At the HSE06-D3(BJ)//r2SCAN+rVV10 level, the reaction O-H* + O-GaMe2* → (O)2GaMe* + CH4 (later ligand exchange; following O-H* + GaMe3 → O-GaMe2* + CH4; the grafted Ga is bonded to one O and one OH of the surface) on hydroxylated monoclinic-phase HfO2(-111) at 2.3 terminal plus 2.3 bridging OH per nm² (A_cell = 1.31 nm²) (remark: r2SCAN+rVV10 missed its lab check on barriers) shows an activation energy of 1.71 eV and a ΔE‡_rev (adsorbed products → TS) of 1.30 eV.

At the DFT-PBEsol level, polar orthorhombic (Pca21) HfO2 with La on 6.25% of the cation sites and compensating vacancies on 1.56% of the O sites ((111) film at +2% biaxial strain, one quasi-random Hf30La2O63 cell, uniform polarization reversal through the tetragonal structure) (remark: the same calculation in r2SCAN+rVV10 missed its lab check; the tetragonal structure is distorted; real films switch at far lower fields) shows a homogeneous-switching coercive field from the path's steepest slope, forward of 20.7 MV/cm and an intrinsic coercive field for backward switching, from the steepest slope of the energy path of 6.1 MV/cm.

At the DD-PBE0 on HSE06 geometries level, gallium substituting for hafnium complexed with gallium substituting for hafnium in HfZrO4 (No. 7) (polar orthorhombic phase, Hf and Zr in alternate (001) planes, charge -1, spin 1/2, about C1 symmetry, nucleus: Ga with 6 O at 1.90 to 2.16 Å, part of the defect, 1.9 Å from the atom with the most spin) (remark: this charge is never the stable one; the isotropic part lacks core polarization) shows an isotropic hf interaction constant a of ⁶⁹Ga of -109 MHz and a ⁶⁹Ga anisotropic hyperfine parameter b (A∥ = a + 2b) of 1.05 MHz.

At the r2SCAN+rVV10 level, a shorted capacitor of wurtzite Al0.86B0.14N (0001) between N-ended WN(0001) electrodes (8 cation planes thick, ordered alloy with zigzag chains of the rarer cation, NiAs-type WN strained to fit the film, abrupt single-domain model, at the interface that the polarization points away from) (remark: not checked against measurements; the electrode is strained by up to 5.5%; an electrode reconstructed) shows an areal density of N(film)–N(electrode) contacts of 9.0 per nm², a closest-contact distance d_min from film-side N to electrode-side N of 1.43 Å, an average length of contacts between film N and electrode N atoms of 1.45 Å, a number of contacts per unit area between film Al and electrode N atoms of 5.4 per nm², a smallest interatomic separation between film-side Al and electrode-side N of 1.95 Å and a mean contact distance d(Al_film–N_electrode) of 1.98 Å.

According to DD-r2SCAN, silver substituting for aluminum in corundum (Al2O3) (total magnetic moment 0 μB for q = +2 and 1 μB for q = +1) (remark: a lower electronic state was found; such values missed their lab check) has an E_rel (q = +2, from the q = +1 geometry) of 1.08 eV, a Huang–Rhys factor in charge state +2, starting from the geometry of charge state +1 of 15, an effective harmonic phonon energy of the q = +2 potential energy curve in the +2/+1 configuration coordinate diagram of 62 meV, an E_rel (q = +1, from the q = +2 geometry) of 1.22 eV, a Huang–Rhys factor in charge state +1, starting from the geometry of charge state +2 of 17 and an effective harmonic phonon energy of the q = +1 potential energy curve in the +2/+1 configuration coordinate diagram of 63 meV.

At the r2SCAN+rVV10 level, OH adsorbed on GaN(10-10), with one NH2 on each top Ga and one H on each top N (coverage 1.01 per nm², intact) (remark: at best metastable, as a reacted form is lower in r2SCAN+rVV10) shows a net atoms-in-molecules (Bader) charge on the adsorbate of -0.76 e, a vacuum level shift upon adsorption of -0.03 eV and an absolute value of the Hirshfeld magnetic moment on the adsorbate of 0.00 Bohr magnetons.

According to HSE06 on r2SCAN geometries, an In atom (with a share of the trapped electrons; neighbours O at 2.15, 2.15, 2.18, 2.21 and 2.45 Å; nearest metal In at 2.86 Å; 2.67 Å from the defect) at interstitial H (charge -1; as a hydroxyl; nearest metals In at 2.4 Å, In at 2.5 Å, In at 2.7 Å, In at 2.9 Å and In at 2.9 Å) in glassy In2O3 (remark: such values missed their lab check, which had only other elements; a learned potential made the glass; it may ionize in a larger cell; metals trap two of the electrons, and in HSE06 such forms are almost never as stable as charge +1; includes a lasting rearrangement of the glass) has a C_Q (e²qQ/h) of ¹¹⁵In of 233 MHz and an electric-field-gradient (EFG) asymmetry η of 0.16.

According to PBEsol on HSE06 geometries, manganese substituting for titanium in rutile TiO2 (No. 136) (charge +1, spin 2, about C1 symmetry, nucleus: Mn with 6 O at 1.86 to 1.96 Å, part of the defect and with the most spin) (remark: transition-metal guests' couplings missed their lab check; a lower, rearranged state exists; the orbital term is left out, and may be large) has a ⁵⁵Mn Fermi contact parameter of -91.5 MHz and an A_aniso(⁵⁵Mn) (A∥ = A_iso + 2A_aniso) of 1.62 MHz.